First-principles data

Within r2SCAN meta-GGA, cubic Pt7Ru (space group No. 225) is found to have a formation energy of 0.02 eV per atom.
orthorhombic O7Rh2Sr3 (space group No. 68) was studied in r2SCAN meta-GGA (remark: the magnetic order is undecided), where its net magnetic moment μ equals 0.17 μB/atom.
A (1 1 0)-oriented surface of tetragonal As4Ga2MgSn (space group No. 121) was studied in r²SCAN+rVV10, where its γ_surf equals 0.78 J m-2.
Within r2SCAN meta-GGA, hexagonal KNb6Se8 (space group No. 174) is found to have a net magnetic moment μ of 0.00 μB/atom.